Calculated properties

tetragonal AlInP₂ (space group P4̄m2), Au_In
functional: DD-RSH-CAM
shortest Au–P separation, defect charge +1: 2.44 angstrom
magnitude of the Au displacement from its lattice site for defect charge +1: 0.03 angstrom
shortest Au–P separation, defect charge 0: 2.47 angstrom
magnitude of the Au displacement from its lattice site for defect charge 0: 0.01 angstrom
shortest Au–P separation, defect charge -1: 2.45 angstrom
magnitude of the Au displacement from its lattice site for defect charge -1: 0.03 angstrom

zinc-blende AlP (space group F-43m), Au on Al's site
functional: r2SCAN
shortest Au–P separation, defect charge -1: 2.42 angstrom
magnitude of the Au displacement from its lattice site for defect charge -1: 0.09 angstrom
shortest Au–P separation, defect charge -2: 2.41 angstrom
magnitude of the Au displacement from its lattice site for defect charge -2: 0.08 angstrom